Calculated properties

According to r2SCAN meta-GGA, a Sc dopant on an Al site paired with a Ti dopant on an Al site in wurtzite AlN (charge +1, atom: Sc with 4 N at 2.03 to 2.08 Å, part of the defect) has a QTAIM atomic charge of Sc in the ground state of 1.85 e. At the r2SCAN meta-GGA level, a Sc dopant on a Si site in CoSi<sub>2</sub> [Fm-3m] shows a net Bader charge of scandium of 1.46 e, a Sc site moment, m(Sc) of 0 μ_B, a trace of the relaxation volume tensor of 10.1 Å3, a minimum Sc-Co distance of 2.41 Å and a minimum Sc-Si distance of 2.73 Å.